With rVV10, we obtain for rhombohedral As2S2Se (R-3m) an incompressibility of 43 GPa.
With MACE-MPA-0 (machine-learned potential), we obtain for tetragonal ordered TiPtAuIn0.5Al0.5 (P-4m2) an incompressibility of 128 GPa.
Calculations on monoclinic ordered Zn0.5Cd1.5As2O7 (C2) with GGA-PBEsol yield an incompressibility of 101 GPa.
Calculations on rhombohedral O6Pb3Sn (R-3) with DFT-LDA yield an incompressibility of 111 GPa.
Calculations on triclinic AlAsBGaInN3 (P1) with PET-MAD-S 1.6 (machine-learned potential) yield an incompressibility of 152 GPa.
With GGA-PBEsol, we obtain for rhombohedral Ag2CaCl6Ge (R3) an incompressibility of 41 GPa.
Calculations on tetragonal As5BGa4 (I-4m2) with GFN1-xTB (tight binding) yield an incompressibility of 70 GPa.
With GGA-PBEsol, we obtain for monoclinic MgPbSr2Te4 (P2/m) an incompressibility of 41 GPa.